Calculated properties

formula; space group; theory; incompressibility [GPa]
AgZn2MnS4; I-42m, tetragonal; r²SCAN; 70